When the reaction cyclo[C(C)CCHC(CC)CHCH]* → CCHC(CC)CHCHCC* on Ru(0001) precovered with 9.8 O per nm² (slab cell with a surface area of 1.02 nm²) is calculated with rev-vdW-DF2, the breaking C–C bond length in the transition state is 2.11 angstrom, the absolute value of the transition-state imaginary frequency, frozen slab is 324 cm⁻¹, the transition-state net Bader charge of the adsorbate is -0.93 e and the E$_{ZPE}$(TS) − E$_{ZPE}$(IS) is -0.09 eV.
We ran rev-vdW-DF2 on the reaction chain-C6* → 2 CCC* on Al-terminated θ-CuAl2(001) (chain-C6: a chain of bare carbon atoms) (remark: a much lower path may exist) and found that its breaking C–C bond length in the transition state is 2.08 angstrom, its absolute value of the transition-state imaginary frequency, frozen slab is 414 cm⁻¹, its transition-state net Bader charge of the adsorbate is -5.37 e and its E$_{ZPE}$(TS) − E$_{ZPE}$(IS) is -0.05 eV.
We ran rev-vdW-DF2 on decomposition of adsorbed CCCCC to adsorbed CCCC and adsorbed atomic carbon on the Ir(111) surface and found that its breaking C–C bond length in the transition state is 2.06 angstrom, its absolute value of the transition-state imaginary frequency, frozen slab is 375 cm⁻¹, its transition-state net Bader charge of the adsorbate is -1.15 e and its E$_{ZPE}$(TS) − E$_{ZPE}$(IS) is -0.06 eV.
We ran rev-vdW-DF2 on the reaction CH3CH* → CH3* + CH* on W(110) and found that its breaking C–C bond length in the transition state is 2.05 angstrom, its absolute value of the transition-state imaginary frequency, frozen slab is 525 cm⁻¹, its transition-state net Bader charge of the adsorbate is -0.97 e and its E$_{ZPE}$(TS) − E$_{ZPE}$(IS) is -0.07 eV.
When the dissociation of adsorbed C$_2$H$_6$ into 2 adsorbed CH$_3$ on Si-terminated HfSi(210) (b < c < a setting) is calculated with rev-vdW-DF2, the breaking C–C bond length in the transition state is 2.03 angstrom, the absolute value of the transition-state imaginary frequency, frozen slab is 510 cm⁻¹, the transition-state net Bader charge of the adsorbate is -0.41 e and the E$_{ZPE}$(TS) − E$_{ZPE}$(IS) is -0.14 eV.
We ran rev-vdW-DF2 on the reaction star-C4* → CCC* + C* on Al-terminated Al3Ti(110) (star-C4: three bare carbon atoms around a fourth) and found that its breaking C–C bond length in the transition state is 2.05 angstrom, its absolute value of the transition-state imaginary frequency, frozen slab is 514 cm⁻¹, its transition-state net Bader charge of the adsorbate is -5.00 e and its E$_{ZPE}$(TS) − E$_{ZPE}$(IS) is -0.07 eV.
When CH$_3$CH* dissociation to CH$_3$* + CH* on TaSi$_2$(10$\bar{1}$2)-Si is calculated with rev-vdW-DF2, the breaking C–C bond length in the transition state is 2.09 angstrom, the absolute value of the transition-state imaginary frequency, frozen slab is 517 cm⁻¹, the transition-state net Bader charge of the adsorbate is -1.25 e and the E$_{ZPE}$(TS) − E$_{ZPE}$(IS) is -0.09 eV.
When C$_2$H$_2$* → 2 CH* on Si-precovered Rh(111) (15.9 Si/nm²) (slab cell with a surface area of 1.01 nm²) is calculated with rev-vdW-DF2, the breaking C–C bond length in the transition state is 2.04 angstrom, the absolute value of the transition-state imaginary frequency, frozen slab is 485 cm⁻¹, the transition-state net Bader charge of the adsorbate is -2.66 e and the E$_{ZPE}$(TS) − E$_{ZPE}$(IS) is -0.07 eV.
We ran rev-vdW-DF2 on the reaction CCC* → C2* + C* on Si-terminated CoSi2(111) (remark: the surface itself rearranges) and found that its breaking C–C bond length in the transition state is 2.18 angstrom, its absolute value of the transition-state imaginary frequency, frozen slab is 417 cm⁻¹, its transition-state net Bader charge of the adsorbate is -3.46 e and its E$_{ZPE}$(TS) − E$_{ZPE}$(IS) is -0.06 eV.
When CHCC* dissociation to CH* + C2* on NiSi$_2$(111)-Si is calculated with rev-vdW-DF2 (remark: the surface itself rearranges; a much lower path may exist), the breaking C–C bond length in the transition state is 2.24 angstrom, the absolute value of the transition-state imaginary frequency, frozen slab is 380 cm⁻¹, the transition-state net Bader charge of the adsorbate is -2.91 e and the E$_{ZPE}$(TS) − E$_{ZPE}$(IS) is -0.07 eV.
When CHCHCHCC* dissociation to CHCHCH* + C2* on RuAl(100)-Al is calculated with rev-vdW-DF2 (remark: the barrier may be too low, as DFT didn't follow the whole path), the breaking C–C bond length in the transition state is 2.31 angstrom, the absolute value of the transition-state imaginary frequency, frozen slab is 237 cm⁻¹, the transition-state net Bader charge of the adsorbate is -3.78 e and the E$_{ZPE}$(TS) − E$_{ZPE}$(IS) is -0.08 eV.
When the surface reaction C$_2$H$_4$* → 2 CH$_2$* over the Si-terminated (112) plane of tetragonal MoSi$_2$ is calculated with rev-vdW-DF2, the breaking C–C bond length in the transition state is 2.18 angstrom, the absolute value of the transition-state imaginary frequency, frozen slab is 99 cm⁻¹, the transition-state net Bader charge of the adsorbate is -1.50 e and the E$_{ZPE}$(TS) − E$_{ZPE}$(IS) is -0.09 eV.